Simulation summary

| crystal | case | functional | remark | oxygen-17 quadrupolar coupling C_Q [MHz] | quadrupole asymmetry parameter η |
|---|---|---|---|---|---|
| low-density a-InGaZnO4 (ρ = 5.53 g/cm³) | O atom (bonded to 1 In and 2 Ga; 3.79 Å from the defect) at an O vacancy holding one H (charge +1; as H on metal; the missing O was bonded to 2 In, 1 Ga and 1 Zn; nearest metals Ga at 1.7 Å, Zn at 2.0 Å, In at 2.6 Å, In at 2.9 Å and Ga at 3.2 Å) | r²SCAN | such values missed their lab check; a learned potential made the glass | 5.52 | 0.76 |